{"formula": "intermetallic Y3Hf", "sg": "Imm2, no. 44", "xc": "GGA-PBEsol", "mean nearest-neighbour (NN) distance of hafnium for a coordination number of 12 [Å]": 3.397}